| compound | symmetry | system | functional | surface energy [J/m²] |
|---|---|---|---|---|
| SnCl4 | P21/c | (100) surface | r2SCAN+rVV10 | 0.11 |